When NiCuAl4 [P4/mmm, No. 123] is calculated with MACE-MPA-0 (machine-learned potential), the lowest optical phonon at the zone centre (negative if imaginary) is 90.61 cm⁻¹.
When Pb2ScTaO6 [P4/mmm, No. 123] is calculated with PW91 (remark: doubtful), the hole mass (harmonic mean over directions) is 0.507 m_e.
We ran PBE+D3(BJ) on In2GaN3 [I-4m2, No. 119] and found that its bulk modulus is 141 GPa.
When cubic Ag2O (-0.8% biaxial strain in the (001) plane) is calculated with DFT-LDA, the energy relative to the unstrained cell is -0.023 meV/atom and the mean in-plane stress, positive in tension is 0.012 GPa.
We ran rev-vdW-DF2 on Ga2SbCl [P-6m2] and found that its lattice constant a is 3.656 Å, its lattice constant c is 19.64 Å, its density is 4.333 g/cm³ and its mean distance to the nearest neighbour is 2.619 Å.
When HfTiGe2Si2 [F222, No. 22] (+1.6% biaxial strain in the (010) plane, other dimensions held) is calculated with DFT (PBEsol), the density of states within about 0.2 eV of the Fermi level is 0.356 states/eV per atom, the energy relative to the unstrained cell is 9.635 meV/atom and the mean in-plane stress, positive in tension is 5.758 GPa.
When In8TeSSe6 [R3m] (-3% biaxial strain in the (0001) plane, other dimensions held) is calculated with HSE06@PBE, the calculated band gap is 1.36 eV.
When Cd5S3Se2 [R3m] (+2% biaxial strain in the (0001) plane) is calculated with Stillinger-Weber (force field) (remark: without LO-TO splitting), the highest zone-center phonon is 361 cm⁻¹.